compound	space group	case	functional	calculated energy band gap [eV]
CoPtNi3Al5	P4mm	P4mm site ordering, fraction of unlike pairs = 18%	PBEsol+DMFT	0.0
Ru2CoPt4Cu	P4/mmm	-1.5% equibiaxial strain in (001), other strain components zero	hybrid DFT (HSE06)	0.0